PBE+D3(BJ) run on TiSn3S7Se (space group P3m1), -2.4% uniaxial strain along [1-100] finished: strain energy per atom = 4.513 meV atom⁻¹, axial stress under uniaxial loading (tensile positive) = -2.718 GPa
DFT-PBE run on ZrTi3O8 (space group Cm), +2.4% biaxial strain in the (100) plane finished: strain energy per atom = 10.34 meV atom⁻¹, average in-plane stress (σxx + σyy)/2 (tensile > 0) = 5.131 GPa